Simulation summary

When a COD overlayer on Cu(111) (1.41 nm² cell, cod: 1,5-cyclooctadiene) is calculated with rev-vdW-DF2 (remark: at best metastable in rev-vdW-DF2), the work function (2.8 per nm²) is 3.96 eV, the mean Bader charge per adsorbate (2.8 per nm²) is -0.05 e, the work function (3.5 per nm²) is 3.50 eV and the mean Bader charge per adsorbate (3.5 per nm²) is -0.15 e.